Task: estimate the r²SCAN result for orthorhombic Cu$_2$MnTiS$_2$Se$_2$ in No. 42 (remark: not the ground state).
Answer: lowest zone-centre optic mode frequency (negative when imaginary) 56.07 cm⁻¹

Q: What does MACE-MPA-0 (machine-learned potential) give for tetragonal ordered TaTiGe$_{0.5}$Si$_{0.5}$ in No. 99?
A: The lowest zone-centre optic mode frequency (negative when imaginary) is 78.70 cm⁻¹.